The Pd_Ga defect in β-Ga₂O₃ (charge -1, spin 1, on the Ga site with 6 O at a mean 2.00 Å, about Cs symmetry, nucleus: Pd with 6 O at 2.12 to 2.24 Å, part of the defect and with the most spin) was studied in DD-PBE0 on HSE06 geometries (remark: transition-metal guests' couplings missed their lab check; the orbital term is left out, and may be large), where its isotropic hyperfine constant a_iso of palladium-105 equals 106 MHz and its Pd-105 anisotropic hf coupling b (A_parallel = a_iso + 2b) equals 3.41 MHz.
Pd on Hf's site in monoclinic HfO2 (space group P21/c) (charge -3, spin 1/2, about C1 symmetry, nucleus: Pd with 4 O at 2.09 to 2.26 Å, part of the defect and with the most spin) was studied in HSE06 hybrid DFT (remark: transition-metal guests' couplings missed their lab check; the orbital term is left out, and may be large), where its isotropic hyperfine constant a_iso of palladium-105 equals 143 MHz and its Pd-105 anisotropic hf coupling b (A_parallel = a_iso + 2b) equals 44.1 MHz.